formula, symmetry, system, theory, volume [Å³ per atom]
BaAu₂AlSn, "P4/nmm, #129", at 1.5 GPa, DFT (PBEsol), 23.4